a-Al2O3/a-SiO2 stack, Si atom (bonded to 1 H at 1.47 Å and 3 O at 1.62 to 1.63 Å; bonded to the added H; 2.6 Å into the amorphous SiO2 from the interface) at interstitial H (charge -1; 3.8 Å into the amorphous SiO2 from the interface) in a stack | r2SCAN ΔSCF on HSE06 geometries (remark: atoms' shifts narrowly missed their lab check; one small model of the interface; atoms move off their sites; the frozen core made Si's shifts 12% too large in test molecules) | Si 2p binding energy shift relative to the average inside the defect-free amorphous SiO2 -1.29 eV
bare Mo(110), C atom (bonded to 3 H and N) of intact adsorbed MeNH2, coverage 0.89 per nm² | RPBE ΔSCF on r2SCAN+rVV10 geometries (remark: not checked against measurements) | core-level C 1s binding-energy shift (relative to C bonded to 3 H and N in gaseous MeNH2, after adding the adsorbate-free surface's work function) -1.18 eV
Ir in place of one Ti atom 0.2 Å below the Si/Ti-terminated Ti5Si3(0001) surface | BEEF-vdW on rescaled rev-vdW-DF2 geometries (remark: the same calculation in rev-vdW-DF2 missed its lab check on pure metals) | E_sub (Ir replacing Ti, solid Ir and Ti as references) -0.67 eV | ΔE_seg (this site minus the equivalent site at 5.1 Å depth) -1.03 eV
Al2O3/Si(001) stack, added P atom (bonded to 1 O at 1.65 Å and 2 Si at 2.30 to 2.31 Å; 0.5 Å into the Si from the interface) at a Si dangling bond (backed by two Si and one O) with P in place of the Si (charge 0; 0.5 Å into the Si from the interface) in a stack | HSE06 (remark: one small model of the interface) | ground-state intrinsic atomic orbital (IAO) charge on the phosphorus atom 0.38 e
ferroelectric orthorhombic hafnium dioxide, Ti–F complex (Ti(Hf)–F(O)), charge -1, spin 1, on the O site with 3 Hf at a mean 2.10 Å, about C1 symmetry, nucleus: Ti with 6 O at 2.16 to 2.39 Å and 1 F at 2.20 Å, part of the defect and with the most spin | HSE06 (remark: transition-metal guests' couplings missed their lab check; much of the isotropic part may be the PAW potential's error; the electron may be partly the host's own; the orbital term is left out, and may be large) | isotropic part of the ⁴⁷Ti hyperfine tensor 43.3 MHz
gas-phase conversion of Pt(NH2)3F3 to Pt(NH2)4F2 via protonolysis by NH3 with release of HF | r2SCAN-D4//ωB97X-D3(BJ) (remark: the same calculation in ωB97M-V missed its lab check on transition metals' reaction enthalpies; spin-contaminated) | reaction enthalpy ΔHr (298 K) 13.9 kJ mol⁻¹
clean GaAs(001)-β2(2×4), neutral Sn atom on Ga's site, 2.55 nm² cell | HSE06-D3(BJ)//r2SCAN+rVV10 (remark: r2SCAN+rVV10 missed its lab check; the reference has a trapped carrier, so it depends on that one's depth) | E_seg (layer 6 → layer 2, fourfold site), negative if favorable -0.46 eV | layer-6-to-layer-2 threefold-site segregation energy, negative if favourable -0.87 eV | fourth-layer segregation energy, referenced to the sixth layer, negative if favourable -0.35 eV
tetragonal germanium oxide, vacancy–Sb complex (V(Ge)–Sb(Ge)), charge -2, spin 1/2, about C1 symmetry, nucleus: O with 2 Ge at 1.91 Å, with the most spin | HSE06 (remark: the sign means little, as η is near 1) | ¹⁷O quadrupole coupling constant -13.4 MHz | quadrupole asymmetry parameter 0.92
rearranged OH-terminated amorphous Ta2O5 with 0.8 OH/nm² replaced by Br, 1.27 nm² supercell | r2SCAN+rVV10 (remark: one patch of a glass that a learned potential made; the starting surface has a lower form) | number of back bonds broken in the simulation cell 0
wurtzite gallium(III) nitride (P63mc), Ge–F complex (Ge(Ga)–F(N)), charge-state-specific ground-state geometry | r²SCAN (remark: the pair may not be bound; not checked against measurements) | lowest diagonal component of the elastic dipole tensor in its principal axes, for charge state +3 and a Fermi level at the valence band edge (positive if it swells the crystal) 4.5 eV | second-largest principal value of the elastic dipole tensor Pij at q = +3 with the Fermi level at the valence band edge (positive sign for expansion) 14.3 eV | elastic dipole tensor, max. principal value (q = +3, EF at VBM, > 0 for expansion) 14.9 eV
RuSi (Pm-3m), Be migration by the vacancy mechanism, on Si's site, paired with a vacancy of Si | RPBE on r2SCAN geometries (remark: not checked against measurements; activation energies built on it missed their lab check) | migration barrier in all three dimensions 1.87 eV | energy of the highest solute–vacancy exchange transition state above the lowest-energy solute–vacancy pair 1.26 eV
a-HfO2/a-In3GaZn2O8 stack, Hf atom (bonded to 5 O at 2.00 to 2.19 Å and 1 N at 2.17 Å; bonded to the added N; 1.5 Å into the amorphous HfO2 from the interface) at N on O's site with added H (charge 0; 0.9 Å into the amorphous In3GaZn2O8 from the interface) in a stack | r2SCAN ΔSCF on HSE06 geometries (remark: atoms' shifts narrowly missed their lab check; one small model of the interface; the frozen core made Hf's shifts 21% too large in test molecules) | Hf 4f CLS vs. the same atom with the defect absent -0.05 eV
[La(HO2)2(OH)(H2O)3] in aqueous solution, roughly dodecahedral, singlet, ligand bound by 2 O and 2 OH, protonated at coordinated O ×2; ligand, in any protonation state: peroxide | B3LYP-D4/C-PCM with no outer waters | longest La–OH2 bond length 3.090 Å
gas-phase reaction Al(CH3CH(CH3)O)(CH3)2 + N2H4 → Al(CH3CH(CH3)O)(NH2NH)(CH3) + CH4 | PBE0-D3(BJ)//ωB97X-D3(BJ) | reaction enthalpy ΔHr (298 K) -90.2 kJ mol⁻¹
gaseous GaCpMe2⁻, doublet, anion of: (cyclopentadienyl)dimethylgallium | ωB97X-D3(BJ) | Ga Hirshfeld charge 0.15 e | Hirshfeld (stockholder) charge of coordinated cyclopentadienyl -0.56 e | lowest sum of Hirshfeld atomic charges over one CH3 ligand -0.31 e | highest Hirshfeld charge on any one methyl ligand -0.29 e | Hirshfeld spin density on Ga 0.68 | Hirshfeld spin population ρs(Cp) 0.12
first intermediate in the aqueous cleavage of the Si-N bond of SiCl(OH)2-NHSiH3 (a cluster model of nitride with leftover Cl) by HO2⁻ (keeping its O-O bond), 3 further explicit waters, etchant at 1 mol/L, associative path; at this point: adduct | ωB97M-V/SMD//B3LYP-D4 | WBI of the Si–N bond to the leaving group 0.79 | net atomic charge of the silicon centre from intrinsic atomic orbitals 1.76 e | leaving-nitrogen IAO charge -1.18 e
fully strained Al0.25Ga0.75N epilayer on GaN(0001), N atom (bonded to 4 Ga at 1.91 to 1.97 Å; 2.4 Å from the defect's centre; 4.3 Å into the GaN from the interface at the Ga face (0001) of GaN) at interstitial H (charge -1; 2.9 Å into the GaN from the interface at the Ga face (0001) of GaN) in a stack | PBEsol ΔSCF on HSE06 geometries (remark: atoms' shifts narrowly missed their lab check; one small model of the interface; the alloy is an ordered stand-in) | N 1s binding energy shift referenced to the average in the interior of defect-free GaN -0.72 eV | initial-state component of the N 1s binding-energy shift, referenced to the average peak position inside the pristine GaN -0.70 eV | ΔEB(N 1s), final-state component, referred to the average line inside the GaN in the defect-free structure -0.02 eV
Pt(CO)* → Pt* + CO* on the Si-terminated PtSi(011) surface (b < a < c setting) with 15.8 Si nm⁻² preadsorbed, supercell area of 1.58 nm² | harmonic transition-state theory on optB88-vdW//rev-vdW-DF2 (remark: the same calculation in rev-vdW-DF2 missed its lab check on clean surfaces' barriers; the surface itself rearranges; the search may have missed a lower arrangement of the layer) | log₁₀ of the forward rate constant kf (s⁻¹) at 200 °C -1.3 | log₁₀ of the forward rate constant kf (s⁻¹) at 300 °C 1.4 | log₁₀ of the forward rate constant kf (s⁻¹) at 400 °C 3.3 | log10 of the reverse reaction rate per site in s⁻¹ at unit coverages and 300 °C 7.1
single gas-phase pair of neutral Re and Tl atoms, lowest state found, head-on (180° c.m. scattering), c.m. energies | scalar-relativistic ωB97M-V (remark: not checked against measurements) | r_min at 300 eV 1.031 Å | r_min at 1000 eV 0.785 Å | r_min at 3000 eV 0.592 Å
β-Si3N4 (P63/m), Al on Si's site next to B on Si's site, in its lowest form at each charge | DD-r2SCAN (remark: not checked against measurements) | defect relaxation volume for q = 0 -0.3 Å³ | formation energy sensitivity to equibiaxial tensile strain in the (001) plane for the defect with charge 0, ∂E_form/∂ε -215 meV/% | strain derivative of the defect formation energy for uniaxial stress along [100] (tensile strain positive), charge state 0, minimum over defect orientations -141 meV/% | rate of change of the formation energy with uniaxial-stress tensile strain along [100], q = 0, highest value over orientations 20 meV/%
C (Fd-3m), Pd on C's site, charge +1, spin 1/2, about C3v symmetry, nucleus: C with 4 C at 1.52 to 1.55 Å, 2.25 Å from the atom with the most spin, mean of 3 alike | HSE06 | smallest-magnitude principal component of the carbon-13 HFC tensor 33.2 MHz | principal ¹³C hyperfine coupling constant of intermediate magnitude 33.4 MHz | principal ¹³C hyperfine coupling constant of largest magnitude 46.2 MHz | core contribution to A_iso(¹³C) -3.61 MHz
clean (0001) face of Al2O3 in the alpha phase, surface Al atom (bonded to 3 O, and to S of the adsorbate; 0.4 Å above the adsorbate-free surface's top heavy atom) beside adsorbed atomic S, at a coverage of 0.73/nm² | HSE06 ΔSCF on r2SCAN+rVV10 geometries (remark: its lab check passed, but had no case like this) | Al 2p3/2 core-level shift with respect to the substrate line 0.22 eV
amorphous phase of In-Ga-Zn-O with 2:1:1 cation stoichiometry, metal with a share of the trapped electrons at interstitial H (charge -1; with two electrons trapped on metals) | HSE06 ΔSCF on r2SCAN geometries (remark: not checked against measurements; a learned potential made the glass; without the cell's charged background, about 0.2 eV higher per unit of positive charge; most sites may ionize in a larger cell; some sites aren't minima in HSE06; most sites include a lasting rearrangement of the glass; most sites are probably less stable than at charge +1) | In 3d ⟨ΔEb⟩ over 45 In sites (zero at the mean In binding energy of the film without defects) -0.46 eV | minimum In 3d core-level binding-energy shift over 45 In sites (relative to the In mean in the defect-free film) -1.13 eV | highest In 3d core-level shift among 45 In sites, relative to the mean In 3d binding energy of the defect-free film 0.18 eV | mean In 3d core-level binding-energy shift over the 10 sites bonded to 3 O (relative to the In mean in the defect-free film) -0.33 eV | mean In 3d core-level binding-energy shift over the 24 sites bonded to 4 O (relative to the In mean in the defect-free film) -0.45 eV | mean In 3d core-level binding-energy shift over the 11 sites bonded to 5 O (relative to the In mean in the defect-free film) -0.58 eV
bare MgO(100) surface, ligand transfer O* + BF3 → O-BF2* + F*, which hands F to a top Mg atom (originally bonded to 5 O), 1.41 nm² supercell | HSE06-D3(BJ)//r2SCAN+rVV10 (remark: not checked against measurements) | energy of adsorption before the reaction step (negative if bound) -2.29 eV | reaction energy relative to the separated reactants 0.01 eV
indium(III) phosphide (InP) (F-43m), Cu substituting for In at the P core of the Lomer edge dislocation, Burgers vector 1/2⟨110⟩, line along ⟨110⟩, glide plane (001), core structure: 5/7 ring, one defect per 16.7 Å of line | dielectric-dependent r2SCAN hybrid on r2SCAN geometries (remark: the same calculation in r2SCAN missed its lab check in Si; includes the potential of a charged line, which depends on the cell; the crystal between the cell's cores is strongly sheared) | Eb to the dislocation (Eb > 0 attractive), EF at midgap, q_core = -1, q_bulk = -2 1.07 eV
O_i near the a-Al2O3/a-In3GaZn2O8 interface, 2.2 Å into the amorphous Al2O3 layer from interface #1, charge-+2 geometry bonded to 1 Al + 1 In + 1 O, charge--2 geometry bonded to 2 Al + 1 In | r²SCAN (remark: one site in one model; not converged with the cell's size; the same calculation in HSE06 missed its lab check) | effective correlation energy U for defect charge q = 0 0.62 eV
diffusion of the pair of substitutional Ti and a vacancy on Si sites along the (112)[1-10] symmetric tilt grain boundary in C11b MoSi2 | r²SCAN (remark: not checked against measurements) | activation energy for migration along [1-10] 2.62 eV | activation energy for migration along [11-1] 4.18 eV | migration barrier along the easiest direction, referenced to bulk 1.51 eV | migration barrier in the easiest direction minus the bulk's, plus the segregation energy -0.67 eV
amorphous Ga-Zn oxide (Ga:Zn = 1:2), Zn atom (bonded to 3 O and 1 H; to 4 O without the defect; 1.75 Å from the defect) at an O vacancy holding one H (charge +1; as H on metal; the missing O was bonded to 1 Ga and 2 Zn; nearest metals Ga at 1.8 Å, Zn at 1.9 Å, Zn at 2.6 Å, Zn at 3.4 Å and Ga at 3.4 Å) | r²SCAN (remark: such values missed their lab check; a learned potential made the glass) | electric quadrupole interaction constant C_Q(⁶⁷Zn) -11.6 MHz | η (EFG) 0.07
monoclinic gallia, Te replacing O (Te(O)), charge +1, spin 1/2, on the O site with 3 Ga at a mean 1.91 Å, about Cs symmetry, nucleus: Ga with 6 O at 1.94 to 2.10 Å, 4.37 Å from the atom with the most spin, mean of 2 alike | PBEsol on HSE06 geometries (remark: this charge is never the stable one; the isotropic part lacks core polarization) | Fermi contact term for ⁶⁹Ga 29.1 MHz | axial hyperfine coupling constant b of ⁶⁹Ga (with A∥ = a + 2b) 2.81 MHz
intermediate of the gas-phase ligand exchange ScCp2Cl + Zn(C2H5)2 → Sc(C2H5)Cp2 + Zn(C2H5)Cl, spin singlet, new bonds made and old ones not yet broken, off-path | ωB97X-D3(BJ) | zinc–chlorine distance for the bond that the reaction forms 2.39 Å | zinc-chlorine bond order from Mayer analysis for the bond that the reaction forms 0.42
interstitial hydrogen near the interface between HfO2 and Si(001), 0.2 Å into the Si from interface 1, the upper (001) face of Si against HfO2, bonded to 1 O at charge +1, bonded to 2 Hf at charge -1 | HSE06 (remark: one site in one model; one charge is only metastable; its depth differs with its charge; this method missed its lab check; includes rebonding) | ΔQ = (Σ mi ΔR_i²)^½ between charge states +1 and -1 12.4 amu^½ Å
bare RuAl(110) surface, Co atom (bonded to 4 C and Co, and to Ru and Al of the surface) of intact adsorbed dicobalt hexacarbonyl tert-butylacetylene, at a coverage of 1.00/nm² | r2SCAN ΔSCF on r2SCAN+rVV10 geometries (remark: not checked against measurements; partly dissociated, with a bond stretched by over 18%; at best metastable, as a reacted form is lower; less sure for a transition metal in a compound) | core-level Co 2p3/2 binding-energy shift (relative to Co bonded to 5 C and Co in gaseous CCTBA, after adding the adsorbate-free surface's work function) -3.49 eV | initial-state part of the Co 2p3/2 shift (relative to Co bonded to 5 C and Co in gaseous CCTBA, after adding the adsorbate-free surface's work function) -1.17 eV | final-state (screening) part of the Co 2p3/2 shift (relative to Co bonded to 5 C and Co in gaseous CCTBA, after adding the adsorbate-free surface's work function) -2.32 eV